First-principles data

Within hybrid DFT (HSE06), Ga substituting for B in ZrCo2BSi in I4mm (1 in 5) is found to have an electronic DOS in a window of about ±0.4 eV centered on the Fermi energy of 0.287 states/eV per atom.
ZrMoN2 in Pnma, orthorhombic was studied in DFT (r2SCAN), where its electronic DOS in a window of about ±0.4 eV centered on the Fermi energy equals 0.291 states/eV per atom.
Within PET-MAD-S 1.6 (machine-learned potential), Ti3Si5Ge in C2, monoclinic is found to have a formation energy from the elements of -0.48 eV per atom.
The (10-10) surface of LaRuZn in P-62m (18.0 Å film) was studied in DFT (PBEsol), where its surface energy σ equals 1.22 J m-2.
A Cu atom occupying a S lattice site (site 2 of 3) in V5S8 (pentavanadium octasulfide) in C2/m, monoclinic (1 in 16) was studied in vdW-DF2 (remark: doubtful: the moment doesn't fit the electron count, so bands are partly filled on this k-mesh), where its total spin magnetic moment of the cell equals 13.29 μB and its largest on-site spin moment equals 1.620 μB.
a (101)-oriented Y5Sc4In4 surface in I4/m, tetragonal (8.8 Å film) was studied in r2SCAN+D3(BJ), where its electron work function equals 3.25 eV.
Within DFT-LDA, a neutral Ga vacancy defect (site 2 of 4) in ordered Ga0.7Al0.3 in P-1, triclinic (30-atom cell, Ga-rich) (remark: doubtful: it includes the strain energy of another functional's geometry) is found to have a formation energy of 0.18 eV.
Within DFT-LDA, SrMg5Se2S4 in C2, monoclinic is found to have a hole effective mass (harmonic mean over directions) of 0.471 m_e.
The (110) surface of RuRh2Pd in P4/mmm (7.6 Å film) was studied in DFT (r2SCAN), where its electronic DOS in a window of about ±0.2 eV centered on the Fermi energy equals 1.273 states/eV per atom.
The neutral H interstitial in ScHfPt6 in P4/mmm, tetragonal (32-atom cell, from the pure elements) was studied in DFT (PBEsol), where its formation energy equals 0.29 eV.
Within PET-OMAD-S (machine-learned potential), ordered PbSnSe0.5S0.5Te in Pmm2, orthorhombic is found to have a formation energy from the elements of -0.38 eV per atom.
ordered Sn0.375Ge0.625Se0.375Te0.625 in Pm, monoclinic was studied in r2SCAN-L, where its calculated largest spacing between adjacent energy levels near the Fermi level equals 0.303 eV and its calculated HOMO-LUMO energy gap ΔEHL equals 0.303 eV.
Ta12MoW5 in P-1, triclinic (close pair) was studied in r2SCAN+SOC, where its electronic DOS in a window of about ±0.4 eV centered on the Fermi energy equals 0.937 states/eV per atom.
Within HSE12s, a (100)-oriented TaWN surface in P4/nmm, tetragonal (9.2 Å film) is found to have an electronic DOS in a window of about ±0.2 eV centered on the Fermi energy of 0.425 states/eV per atom.
The (100) surface of Mg2C3 in C2/m (4.7 Å film) was studied in N12-SX, where its calculated smallest valence-to-conduction band gap at the same k-point equals 2.670 eV.
Within HSE06+D3(BJ), Cl substituting for I in ZrIBr2 in Ama2 (1 in 8) (remark: doubtful: the cells may differ in a second way, such as a distortion that only some of them made, so their differences needn't come from the stated change) is found to have a substitution energy of -0.97 eV.
Within SevenNet-l3i5 (machine-learned potential), Hf2Zr4Pt3AuNi2Al6 in Cm, monoclinic (remark: doubtful: the cell and its end members may not have kept one structure) is found to have an enthalpy of mixing ΔH_mix from the Amm2 end members HfZr2Pt2NiAl3 and HfZr2Au2NiAl3 of 5.963 meV atom⁻¹.
As substituting for P in Cs2PtP2 in C2/c (1 in 12) was studied in DFT (r2SCAN) (remark: doubtful: it includes the strain energy of another functional's geometry), where its substitution energy equals 0.07 eV.
Within r2SCAN+SOC, a Ta atom occupying a Nb lattice site in Y2NbIr3 in P63/mmc, hexagonal (1 in 6) is found to have an electronic DOS in a window of about ±0.4 eV centered on the Fermi energy of 0.634 states/eV per atom.
An isolated sheet of 4H(a)-tantalum diselenide (2 layers) was studied in rVV10, where its electronic DOS in a window of about ±0.2 eV centered on the Fermi energy equals 0.849 states/eV per atom.
SrNi2F6 in P-31m, trigonal was studied in PBEsol+DMFT, where its largest persistent d-electron local moment in the paramagnet equals 1.934 μB and its largest unscreened (instantaneous) d-shell local moment equals 1.951 μB.
The (010) surface of ScZrZn2 in Cmcm (9.3 Å film) was studied in DFT (PBEsol), where its surface energy σ equals 1.65 J m-2.
a (100)-oriented Y2InSn2 surface in P4/mbm, tetragonal (11.6 Å film) was studied in hybrid DFT (HSE06) (remark: doubtful), where its electronic DOS in a window of about ±0.2 eV centered on the Fermi energy equals 0.354 states/eV per atom.
O substituting for C in Y2MnAuC in P4/mmm (1 in 6) was studied in PBEsol+DMFT, where its largest persistent d-electron local moment in the paramagnet equals 3.166 μB and its largest unscreened (instantaneous) d-shell local moment equals 3.405 μB.